| formula | symmetry | case | method | mean distance to the nearest neighbour [Å] | distance between the film's outermost nuclei [Å] | shortest distance between two atoms [Å] |
|---|---|---|---|---|---|---|
| tantalum dioxide (TaO2) | I41/amd | (110) face, 4.3 Å film | DFT (r2SCAN) | 1.925 | 3.139 | 1.898 |
| ordered GaP0.25As0.75 | R3m | (11-20) face, 10.1 Å film | DFT (PBE) | 2.431 | 8.642 | 2.341 |
| TiAl2 | I41/amd | (001) surface, 6.0 Å film | DFT (PBEsol) | 2.722 | 4.185 | 2.685 |
| Cu2InGaO4 | P-3m1 | (10-10) face, 8.2 Å film | DFT (PBEsol) | 1.886 | 7.629 | 1.820 |